Simulation summary

| compound | space group | case | theory | remark | result |
|---|---|---|---|---|---|
| alpha-Al2O3 | R-3c | F substitutional on O paired with an Y substitutional on Al, ground-state structure at each charge state q | HSE06 | it may have changed its form; not checked against measurements | strain-induced shift in formation energy under -2% in-plane biaxial strain on (001), q = -1, EF = E_VBM 1114 meV |
| GaN | - | Ge substitutional on Ga paired with a Mn substitutional on Ga, ground-state structure at each charge state q | HSE06 | it may have changed its form; not checked against measurements | strain-induced shift in formation energy under -2% in-plane biaxial strain on (001), q = +1, EF = E_VBM 60 meV |